First-principles data

Fe<sub>6</sub>PtGe (P4/mmm) by revPBE (remark: doubtful: it includes the strain energy of another functional's geometry) → energy of formation -0.08 eV per atom
YPt<sub>2</sub>AlP (P4/nmm) by SevenNet-0 (machine-learned potential) → energy of formation -1.00 eV per atom
BaPbRu<sub>2</sub>O<sub>6</sub> (Imm2) by r2SCAN (remark: doubtful: it includes the strain energy of another functional's geometry) → energy of formation -1.55 eV per atom
K4CoNi3F12 (Im-3m) by PBE+U → energy of formation -2.67 eV per atom
TeSnO<sub>4</sub> (Cmmm) by PBEsol → energy of formation -1.31 eV per atom
Zn<sub>4</sub>S<sub>2</sub>SeTe (P3m1), P3m1-type order, 10% pairs of dissimilar atoms by PBEsol (remark: doubtful: it includes the strain energy of another functional's geometry) → energy of formation -0.59 eV per atom
TaInB<sub>4</sub> (Pmmm) by r2SCAN+SOC (remark: doubtful: it includes the strain energy of another functional's geometry) → energy of formation 0.14 eV per atom
NbCrSi (P-62m) by MACE-MPA-0 (machine-learned potential) → energy of formation -0.51 eV per atom
PbS (Cmcm) by MACE-MPA-0 (machine-learned potential) (remark: doubtful: it includes the strain energy of another functional's geometry) → energy of formation -0.50 eV per atom [expt.: PbS (Fm-3m): formation enthalpy = -100.4 kJ/mol (298 K)]
SnSiO<sub>4</sub> (P-6m2) by PBEsol → energy of formation -2.01 eV per atom
Na<sub>7</sub>Mn<sub>2</sub>Sb<sub>5</sub> (P2<sub>1</sub>/m) by PBE → energy of formation -0.26 eV per atom
GaAlNSb (Pmm2) by PBEsol → energy of formation -0.18 eV per atom